{"formula": "YAuBi2", "sg": "P4/nmm", "case": "(100) face, 9.2 Å slab", "xc": "r2SCAN", "remark": "doubtful", "DOS near EF (about ±0.2 eV) [states/eV per atom]": 0.492}
{"formula": "RhCo", "sg": "P-3m1", "xc": "PBEsol", "cell length a [Å]": 2.604, "cell parameter along the c axis [Å]": 12.44, "mass density [g cm⁻³]": 11.04, "⟨dNN⟩ [Å]": 2.508, "separation of the closest pair of atoms [Å]": 2.440}
{"formula": "NiAs-type SnCu", "case": "As incorporated on the Cu sublattice, dopant: As, 25%", "xc": "PBEsol", "DOS near EF (about ±0.4 eV) [states/eV per atom]": 0.403}
{"formula": "Cd6STe5", "sg": "P3m1", "case": "neutral F interstitial, simulation box of 36 atoms", "xc": "r2SCAN", "largest host-atom relaxation distance [Å]": 0.380}
{"formula": "TaMoS4", "sg": "Pc", "case": "ultrathin sheet, 2L", "xc": "r²SCAN+D3(BJ)", "⟨dNN⟩ [Å]": 2.417, "vertical height h between the lowest and highest atoms [Å]": 9.157, "average layer spacing d_avg [Å]": 6.065}
{"formula": "BaCu2Al", "sg": "Pmmn", "case": "(010) surface, 13.9 Å film", "xc": "r2SCAN", "surface energy per unit area [J m⁻²]": 0.95}
{"formula": "TiNbRu2", "sg": "P4/mmm", "case": "(110) face, 10.8 Å slab", "xc": "r2SCAN", "surface energy per unit area [J m⁻²]": 2.40}
{"formula": "Rb2Cd2OSe2", "sg": "C2/m", "case": "P substituting for Se, 1 in 8", "xc": "PBEsol", "remark": "doubtful", "total magnetic moment per cell [μ_B]": 0.333, "largest on-site spin moment [μ_B]": 0.100}
{"formula": "NaErO2", "sg": "R-3m", "xc": "PBEsol", "largest on-site spin moment [μ_B]": 2.862}
{"formula": "Ta2MoN3", "sg": "P-6m2", "xc": "r2SCAN", "volume [Å³/atom]": 10.6}
{"formula": "RbNaS", "sg": "P4/nmm", "case": "K incorporated on the Na sublattice, 1/8 substitution", "xc": "N12", "calculated max. energy gap near EF [eV]": 2.399, "calculated HOMO-LUMO gap [eV]": 2.399}
{"formula": "Cd2Pb2PAs3", "sg": "C2", "xc": "BEEF-vdW", "E_form [eV per atom]": 0.05}
{"formula": "Hf7C2N5", "sg": "I4/mmm", "case": "Mo incorporated on the Hf sublattice (site 3 of 4), dopant: Mo, 14.3%", "xc": "rSCAN", "DOS near EF (about ±0.4 eV) [states/eV per atom]": 0.305}
{"formula": "SnGe9", "sg": "Imm2", "case": "neutral O interstitial, 30-atom cell", "xc": "HSE06", "DOS near EF (about ±0.4 eV) [states/eV per atom]": 0.008}
{"formula": "Mo3Ag", "sg": "Cmmm", "case": "(010) surface, 4.3 Å film", "xc": "r²SCAN+rVV10", "DOS near EF (about ±0.2 eV) [states/eV per atom]": 0.795}
{"formula": "RhPt2", "sg": "I4/mmm", "case": "neutral Pt vacancy, 27-atom simulation cell, Pt-rich chemical potentials", "xc": "r²SCAN+D3(BJ)", "formation energy [eV]": 1.14}
{"formula": "CaPt4Ge2", "sg": "P4_2/mnm", "case": "(001) face, 7.9 Å slab", "xc": "PBEsol", "surface energy per unit area [J m⁻²]": 1.54}
{"formula": "NbRuRhAl", "sg": "P4mm", "case": "(110) surface, 4.2 Å film", "xc": "vdW-DF3-opt2", "work function [eV]": 4.73}
{"formula": "Ga4NP2As", "sg": "P-4m2", "case": "Sn incorporated on the P sublattice, 1/8 substitution", "xc": "SCAN+rVV10", "calculated HOMO-LUMO gap [eV]": 0.000}
{"formula": "TiRuIrSn", "sg": "Imm2", "xc": "r2SCAN", "DOS near EF (about ±0.4 eV) [states/eV per atom]": 0.327, "Hill-averaged shear modulus GH [GPa]": 103.3, "isotropic Young's modulus in the Voigt–Reuss–Hill (VRH) scheme [GPa]": 269.3, "ν (Hill average)": 0.303, "vL (polycrystal) [km/s]": 5.462, "polycrystalline transverse sound velocity [km/s]": 2.903}
{"formula": "CaMn2As2", "sg": "P-3m1", "case": "Se incorporated on the As sublattice, 1/12 substitution", "xc": "r²SCAN+rVV10", "remark": "doubtful", "total magnetic moment per cell [μ_B]": 0.298, "largest on-site spin moment [μ_B]": 4.220}
{"formula": "IrCoNiAl3", "sg": "Amm2", "case": "neutral Al vacancy (next to 6 Al, 2 Co, 2 Ir and 4 Ni), 24-site supercell, all Δμ = 0 relative to the elemental phases", "xc": "HSE06", "remark": "doubtful: it includes the strain energy of another functional's geometry", "formation energy [eV]": 3.22}
{"formula": "Ba3In2O4S2", "sg": "I4/mmm", "case": "(101) face, 4.2 Å slab", "xc": "r2SCAN", "ionization potential [eV]": 5.02}
{"formula": "Rh4Pd", "case": "thin (001)-oriented layer, around 14 Å thick, {110} surface in the parent cubic setting", "xc": "r2SCAN", "calculated band gap [eV]": 0.00}